Computed values

Crystal  Space group  System  Theory  Remark  Result
m-hafnium(IV) oxide  -  Ti incorporated on the Hf sublattice next to Al incorporated on the Hf sublattice (Ti_Hf–Al_Hf), charge -1, atom: O with 1 Al at 1.85 Å, 1 Ti at 2.01 Å and 1 Hf at 2.04 Å, 1.8 Å from the defect  r²SCAN  -  ground-state partial charge on oxygen from Bader analysis -1.33 e; Δq_Bader(O) relative to the pristine bulk -0.04 e
hydroxylated wurtzite ZnO(0001) surface with 5.6 OH per nm² in bridge sites  -  surface O atom (bonded to H and Zn, and to Cl of the adsorbate; 0.6 Å above the adsorbate-free surface's top heavy atom) beside intact adsorbed Cl2, coverage = 0.92/nm2  r2SCAN on r2SCAN+rVV10 geometries  the slab has an unscreened polarization field; partly dissociated, with a bond stretched by over 18%; at best metastable, as a reacted form is lower; a bond of the surface opens; less sure, as electrons probably drifted into a level that the hole pulls down  final-state Bader charge of O, including the core-hole charge -0.71 e
bare C54-TiSi2(001)  -  O atom (bonded to C, and to Si and Ti of the surface; one of 2 alike) of intact adsorbed Mo(CO)6, coverage 0.64 per nm²  r2SCAN on r2SCAN+rVV10 geometries  the thin slab distorts; the surface is metastable, as it has a lower form; at best metastable, as a reacted form is lower  Bader effective charge of oxygen in the ground state -1.30 e; final-state Bader charge of O, including the core-hole charge -0.83 e; gain in QTAIM electron population of the adsorbate due to the core hole (exaggerates the charge transfer) 0.66; spread of the O 1s initial-state shifts across like atoms (highest minus lowest) 0.08 eV
hydroxyl-covered monoclinic ZrO₂(1̄11) with a bridging OH density of 4.5 × 10¹⁴ cm⁻²  -  surface O atom (bonded to 3 Zr, and to Ga of the adsorbate; 1.0 Å below the adsorbate-free surface's top heavy atom) beside the adsorbed product of the step O-H* + GaMe3 → O-GaMe2* + CH4, coverage = 0.75/nm2  r2SCAN on r2SCAN+rVV10 geometries  the product may have lower forms  Bader effective charge of oxygen in the ground state -1.36 e; final-state Bader charge of O, including the core-hole charge -0.84 e
ordered Hf₀.₅Zr₀.₅O₂  Pc  La incorporated on the Hf sublattice next to C incorporated on the O sublattice (La_Hf–C_O), polar orthorhombic, layer-by-layer Hf/Zr ordering on (001), defect charge -1, O site (nearest neighbors: 2 Hf at 2.12–2.24 Å, 2 Zr at 2.15–2.26 Å)  r²SCAN  -  average Bader charge of 2 O atoms 2.4 Å from the defect center -1.33 e; Bader charge of one Hf atom 2.6 Å from the defect center 2.50 e; Bader charge of one Zr atom 2.6 Å from the defect center 2.49 e; partial charge q from Bader analysis of one O atom 2.7 Å away from the defect center, the lower in signed value of 2 types there -1.30 e; Bader charge on a single O atom at 2.7 Å from the defect centre, the higher of 2 distinct values there -1.21 e; Bader charge of one O atom 2.8 Å from the defect center -1.36 e
hydroxylated hexagonal La2O3(0001), with 10.0 OH per nm²  -  surface O atom (bonded to H and 2 La, and to Hf of the adsorbate; donating an H bond to O; 0.1 Å above the adsorbate-free surface's top heavy atom) beside the adsorbed product of the step O-H* + Hf(NEtMe)4 → O-Hf(NEtMe)3* + HNEtMe, coverage 0.83 per nm²  r2SCAN on r2SCAN+rVV10 geometries  one of several forms of this termination; the surface is metastable, as it has a lower form; the product may have lower forms  Bader effective charge of oxygen in the ground state -1.34 e
beta-Ga2O3  C2/m  Ca on Ga's site next to interstitial Ga, charge +2, on the Ga site with 4 O at 1.84 to 1.87 Å and the Ga site with 6 O at 1.94 to 2.07 Å  r²SCAN  -  Bader charge of one O atom 3.4 Å from the defect center -1.31 e; Bader charge of one O atom 4.1 Å from the defect center -1.33 e; Bader charge of one Ga atom 4.2 Å from the defect center 1.88 e; Bader charge of one O atom 4.4 Å from the defect center -1.33 e
α-cristobalite SiO2(101) with 4.9 single silanols per nm²  -  O atom (in C6H13O3V; bonded to C and V) of the adsorbed product of the step O-VO(OiPr)2* + H → O-VO(OiPr)(OCMe2)* + H2 (earlier: VO(OiPr)3 binds at O-H and loses OiPr as iPrOH), coverage 0.61 per nm²  r2SCAN on r2SCAN+rVV10 geometries  the product may have lower forms; less sure, as electrons probably drifted into a level that the hole pulls down  final-state Bader charge of O, including the core-hole charge -0.73 e; gain in QTAIM electron population of the adsorbate due to the core hole (exaggerates the charge transfer) 0.20
Ge(100)(2×1) with 0.5 ML OH and 0.5 ML H paired on each dimer, with OH confined to one side of the row  -  surface O atom (bonded to Ge, and to Ta of the adsorbate; level with the adsorbate-free surface's top heavy atom) beside the adsorbed product of the step O-H* + Ta(NMe2)5 → O-Ta(NMe2)4* + HNMe2, coverage = 0.78/nm2  r2SCAN on r2SCAN+rVV10 geometries  the product may have lower forms  Bader effective charge of oxygen in the ground state -1.25 e; final-state Bader charge of O, including the core-hole charge -0.78 e
amorphous Al₂O₃ with 7.2 OH groups/nm²  -  O atom (bonded to C and Hf; O-C 1.42 Å, O-Hf 1.94 Å) of intact adsorbed Hf(OtBu)4, coverage = 0.45/nm2  r2SCAN on r2SCAN+rVV10 geometries  one small patch, and a learned potential made the glass; the surface is metastable, as it has a lower form; partly dissociated, with a bond stretched by over 18%; a bond of the surface opens  Bader effective charge of oxygen in the ground state -1.22 e; final-state Bader charge of O, including the core-hole charge -0.72 e; gain in QTAIM electron population of the adsorbate due to the core hole (exaggerates the charge transfer) 0.10
bare anatase TiO2(101)  -  surface O atom (bonded to 2 Ti, and to C of the adsorbate; 0.2 Å above the adsorbate-free surface's top heavy atom) beside intact adsorbed hexafluoroacetylacetone (enol), coverage 0.86 per nm²  r2SCAN on r2SCAN+rVV10 geometries  at best metastable, as a reacted form is lower  Bader effective charge of oxygen in the ground state -1.18 e; final-state Bader charge of O, including the core-hole charge -0.73 e
Cu(111) (clean surface)  -  O atom (in NO2; bonded to N, and to Cu of the surface; one of 2 alike) of reacted HNO3 (split into NO2 (on Cu) and OH (on Cu)), coverage = 1.14/nm2  r2SCAN on r2SCAN+rVV10 geometries  other products may be lower  Bader effective charge of oxygen in the ground state -0.64 e; final-state Bader charge of O, including the core-hole charge -0.48 e; gain in QTAIM electron population of the adsorbate due to the core hole (exaggerates the charge transfer) 0.74
bare In0.5Ga0.5As(110)  -  O atom (bonded to H and O, and to Ga of the surface) of intact adsorbed H2O2, coverage 0.69 per nm²  r2SCAN on r2SCAN+rVV10 geometries  the alloy is an ordered stand-in; at best metastable, as a reacted form is lower  Bader effective charge of oxygen in the ground state -0.72 e
bare MgO(100)  -  O atom (bonded to C and Al, and to Mg of the surface) of intact adsorbed AlMe2(OiPr), coverage 0.71 per nm²  r2SCAN on r2SCAN+rVV10 geometries  -  Bader effective charge of oxygen in the ground state -1.42 e; final-state Bader charge of O, including the core-hole charge -0.81 e; gain in QTAIM electron population of the adsorbate due to the core hole (exaggerates the charge transfer) 0.11
ZrSiO4  I41/amd  Y on Zr's site, charge -1  r²SCAN  -  average Bader charge of 4 O atoms 2.2 Å from the defect center -1.51 e; average Bader charge of 4 O atoms 2.4 Å from the defect center -1.51 e; average Bader charge of 2 Si atoms 3.0 Å from the defect center 3.19 e; average Bader charge of 4 Zr atoms 3.6 Å from the defect center 2.75 e; Bader charge of one Si atom 3.7 Å from the defect center 3.18 e
bixbyite diindium trioxide  Ia3̄  vacant In site next to Ga incorporated on the In sublattice (Va_In–Ga_In), net charge -1, at the In lattice position having 6 O atoms 2.13 to 2.23 Å away  r²SCAN  -  Bader charge of one O atom 1.3 Å from the defect center -1.27 e; Bader charge of one O atom 2.0 Å from the defect center -0.68 e; Bader charge of one O atom 2.7 Å from the defect center -1.29 e; Bader charge of one In atom 2.7 Å from the defect center 1.94 e; average Bader charge of 3 O atoms 2.8 Å from the defect center -1.28 e; Bader charge of one In atom 3.0 Å from the defect center 1.94 e
Si0.5Ge0.5(100), with OH on each dimer's Si and H on its Ge, on alternate sides of the row  -  surface O atom (bonded to H, and to Al of the adsorbate; accepting an H bond from O; 0.6 Å above the adsorbate-free surface's top heavy atom) beside reacted AlMe3 (split into C2H7AlO (with OH from the slab, with no bond to the surface) and CH3 (on Si)), coverage 0.82 per nm²  r2SCAN on r2SCAN+rVV10 geometries  one random arrangement of the alloy; other products may be lower  Bader effective charge of oxygen in the ground state -1.43 e; final-state Bader charge of O, including the core-hole charge -0.86 e
amorphous Ta₂O₅ with 4.7 OH groups/nm²  -  surface O atom (bonded to 2 Ta, and to Ta of the adsorbate; 1.8 Å below the adsorbate-free surface's top heavy atom) beside the adsorbed product of the step O-H* + Ta(NMe2)5 → O-Ta(NMe2)4* + HNMe2, coverage = 0.79/nm2  r2SCAN on r2SCAN+rVV10 geometries  one small patch, and a learned potential made the glass; the surface is metastable, as it has a lower form; the product may have lower forms  Bader effective charge of oxygen in the ground state -1.26 e; final-state Bader charge of O, including the core-hole charge -0.79 e
rhombohedral lanthanum aluminium oxide  R3̄c  vacant La site next to N incorporated on the O sublattice (Va_La–N_O), charge state +2  r²SCAN  -  Bader charge of one O atom 3.2 Å from the defect center -1.51 e; average Bader charge of 2 Al atoms 3.2 Å from the defect center 2.50 e; Bader charge of one O atom 3.3 Å from the defect center -1.55 e; Bader charge of one O atom 3.6 Å from the defect center -1.54 e; average Bader charge of 2 O atoms 3.8 Å from the defect center -1.56 e; Bader charge of one O atom 3.9 Å from the defect center -1.56 e
Ti(0001) (clean surface)  -  O atom (in OH; bonded to H, and to 3 Ti of the surface) of the adsorbed product of the step H2O → OH* + H* (H2O dissociates at a bond to H), coverage = 0.84/nm2  r2SCAN on r2SCAN+rVV10 geometries  the product may have lower forms  Bader effective charge of oxygen in the ground state -1.42 e; final-state Bader charge of O, including the core-hole charge -0.99 e; gain in QTAIM electron population of the adsorbate due to the core hole (exaggerates the charge transfer) 0.41
W(110) (clean surface)  -  O atom (in C5H7O2; bonded to C, and to 3 W of the surface) of the adsorbed product of the step Cu(acac)2 → Cu(acac)* + acac*, coverage = 0.88/nm2  r2SCAN on r2SCAN+rVV10 geometries  the product may have lower forms  Bader effective charge of oxygen in the ground state -1.17 e; final-state Bader charge of O, including the core-hole charge -0.77 e; gain in QTAIM electron population of the adsorbate due to the core hole (exaggerates the charge transfer) 0.75
TaN(100) (cubic, clean, distorted)  -  O atom (bonded to C and Si) of intact adsorbed Si(OEt)4, coverage = 0.65/nm2  r2SCAN on r2SCAN+rVV10 geometries  the thin slab distorts; the surface is metastable, as it has a lower form  Bader effective charge of oxygen in the ground state -1.39 e
bare AlN(101̄0) surface  -  O atom (in C12H10Co2O6; bonded to C, and to Al of the surface; O-C 1.28 Å, O-surface Al 1.88 Å; one of 3 alike) of reacted dicobalt hexacarbonyl tert-butylacetylene (rearranged), coverage = 0.59/nm2  r2SCAN on r2SCAN+rVV10 geometries  other products may be lower  Bader effective charge of oxygen in the ground state -1.34 e; final-state Bader charge of O, including the core-hole charge -0.80 e; gain in QTAIM electron population of the adsorbate due to the core hole (exaggerates the charge transfer) 0.34; spread of the O 1s initial-state shifts across like atoms (highest minus lowest) 0.21 eV
divanadium nitride (V₂N)  P3̄1m  interstitial O (Oᵢ), most stable position, O coordination: 6 V + 2 N  r²SCAN  -  O Bader charge -1.33 e; Bader atomic volume of oxygen 8.0 Å^3
Si(100)(2×1) with 0.5 ML OH and 0.5 ML H paired on each dimer, with OH confined to one side of the row  -  O atom (in C4H12O4Ti; bonded to C and Ti; accepting an H bond from O) of reacted Ti(OMe)4 (turned into C4H13O5Ti (with OH from the slab, on Si)), coverage = 0.85/nm2  r2SCAN on r2SCAN+rVV10 geometries  the surface is metastable, as it has a lower form; other products may be lower  Bader effective charge of oxygen in the ground state -1.18 e; final-state Bader charge of O, including the core-hole charge -0.71 e; gain in QTAIM electron population of the adsorbate due to the core hole (exaggerates the charge transfer) 0.19
hafnon (hafnium(IV) silicate)  -  P incorporated on the Si sublattice next to La incorporated on the Hf sublattice (P_Si–La_Hf), charge state 0  r²SCAN  -  average Bader charge of 2 O atoms 4.5 Å from the defect center -1.48 e; Bader charge of one Si atom 4.6 Å from the defect center 3.19 e
V2AlC  P63/mmc  O trapped at a vacancy of V, O next to 3 Al and 1 V  r²SCAN  -  O Bader charge -1.76 e; Bader atomic volume of oxygen 12.8 Å^3
gallium mononitride (GaN)  -  O incorporated on the N sublattice next to In incorporated on the Ga sublattice (O_N–In_Ga), charge +1, atom: O with 3 Ga at 2.00 to 2.02 Å and 1 In at 2.17 Å, part of the defect  r²SCAN  -  ground-state partial charge on oxygen from Bader analysis -1.32 e
bare (101̄0)-oriented β-Si₃N₄ surface  -  O atom (bonded to C) of intact adsorbed CO, coverage = 0.76/nm2  r2SCAN on r2SCAN+rVV10 geometries  a bond of the surface opens  Bader effective charge of oxygen in the ground state -1.11 e
monoclinic HfO2(010) between Pt(111) electrodes  -  O atom (bonded to 3 Hf at 2.02 to 2.22 Å; 2.6 Å from the defect's centre; 3.7 Å into the monoclinic HfO2(010) from the electrode's outer plane) at interstitial O (1.9 Å into the monoclinic HfO2(010) from the electrode's outer plane) in a stack  r²SCAN  one small model of the interface  Bader atomic charge Q_B(O) in the electronic ground state -1.34 e; increase in electron population on the core-hole atom from states within about 1 eV of the Fermi energy 0.00